First-principles data

1. CsRb₂InBr₃Cl in Pm, monoclinic, -1.6% biaxial strain in the (001) plane: r2SCAN longest Cl–neighbour distance in the first coordination sphere 3.538 Å, ε_zz (z normal to the (001) plane) 2.056 %
2. Cl₃F in Cmc2₁, orthorhombic, at 4 GPa: HSE06+D3 longest Cl–neighbour distance in the first coordination sphere 1.968 Å, (V − V_0)/V_0 -28.96 %
3. Rb₂HfCl₂I₄ in C2/m, monoclinic, -0.5% uniaxial strain along [100]: HSE06 longest Cl–neighbour distance in the first coordination sphere 2.426 Å
4. ordered In₀.₅Al₀.₅Cl₃ in C2, monoclinic, -0.5% biaxial strain in the (001) plane: HSE06+D3 longest Cl–neighbour distance in the first coordination sphere 2.520 Å, ε_zz (z normal to the (001) plane) 0.208 %
5. K₄HClBr₂ in P2/m, monoclinic, +0.75% biaxial strain in the (001) plane: r2SCAN longest Cl–neighbour distance in the first coordination sphere 3.136 Å, ε_zz (z normal to the (001) plane) -0.713 %
6. Rb₄HClBr₂ in P2/m, monoclinic, -3% uniaxial strain along [001]: HSE06 longest Cl–neighbour distance in the first coordination sphere 3.306 Å, mean strain normal to the load axis 0.931 %
7. Na₃InI₂Cl₄ in P1̄, triclinic: HSE06 longest Cl–neighbour distance in the first coordination sphere 3.031 Å
8. PbN₃Cl in P2₁/m, monoclinic, +0.8% uniaxial strain along [001]: r2SCAN longest Cl–neighbour distance in the first coordination sphere 3.534 Å, mean strain normal to the load axis -0.242 %
9. CH₃Cl in Cmc2₁, orthorhombic: HSE06+D3 longest Cl–neighbour distance in the first coordination sphere 1.774 Å
10. CsTlCu₂Br₃Cl in P1, triclinic, +1.2% biaxial strain in the (001) plane: r2SCAN longest Cl–neighbour distance in the first coordination sphere 2.125 Å, ε_zz (z normal to the (001) plane) -1.487 %
11. ThSe₂Cl₂ in C2/m, monoclinic, +1.5% biaxial strain in the (001) plane: r2SCAN+D3(BJ) longest Cl–neighbour distance in the first coordination sphere 2.838 Å, ε_zz (z normal to the (001) plane) -1.132 %
12. La2Br4ICl in Amm2, at 1 GPa: r2SCAN longest Cl–neighbour distance in the first coordination sphere 2.834 Å, (V − V_0)/V_0 -7.001 %